ordered AlP<sub>0.5</sub>As<sub>0.5</sub> in P2<sub>1</sub>3 was studied in PET-OMAD-S (machine-learned potential) (remark: without LO-TO splitting), where its ω<sub>max</sub>(Γ) equals 412 1/cm.
Hf<sub>3</sub>ZrTi<sub>2</sub>N<sub>6</sub> in Pm was studied in PET-OMAD-S (machine-learned potential) (remark: without LO-TO splitting), where its ω<sub>max</sub>(Γ) equals 589 1/cm.
NiV2 in Fm-3m was studied in AM05 (remark: without LO-TO splitting), where its ω<sub>max</sub>(Γ) equals 229 1/cm.
Within SevenNet-l3i5 (machine-learned potential), CdZrCSe in P3m1 (remark: without LO-TO splitting) is found to have an ω<sub>max</sub>(Γ) of 658 1/cm.
Sb<sub>2</sub>Hf<sub>2</sub>O<sub>7</sub> in Fd-3m was studied in SevenNet-0 (machine-learned potential) (remark: without LO-TO splitting), where its ω<sub>max</sub>(Γ) equals 765 1/cm.
WO<sub>3</sub> in Pm-3m (uniaxially strained by +2.4% along [111], zero transverse strain) was studied in DFT (PBEsol) (remark: without LO-TO splitting), where its ω<sub>max</sub>(Γ) equals 568 1/cm.
Within PET-OMat-S (machine-learned potential), Cu<sub>2</sub>PtNi in Cmmm (remark: without LO-TO splitting) is found to have an ω<sub>max</sub>(Γ) of 260 1/cm.
Within SevenNet-0 (machine-learned potential), Cu<sub>2</sub>ZnSiO<sub>4</sub> in P-3m1 (remark: without LO-TO splitting) is found to have an ω<sub>max</sub>(Γ) of 732 1/cm.
BaSeS in Cc was studied in DFT (LDA) (remark: without LO-TO splitting), where its ω<sub>max</sub>(Γ) equals 328 1/cm.
RuCoIrSi<sub>6</sub> in P3m1 was studied in PET-OMat-S (machine-learned potential) (remark: without LO-TO splitting), where its ω<sub>max</sub>(Γ) equals 350 1/cm.
CoAu<sub>2</sub>AgSn<sub>4</sub> in P2/m was studied in MACE-MPA-0 (machine-learned potential) (remark: without LO-TO splitting), where its ω<sub>max</sub>(Γ) equals 196 1/cm.
Within MACE-MPA-0 (machine-learned potential), HfCrO<sub>5</sub> in Pm (remark: doubtful: it relaxed to a cell whose proportions differ from the given one's by over 8%; without LO-TO splitting) is found to have an ω<sub>max</sub>(Γ) of 869 1/cm.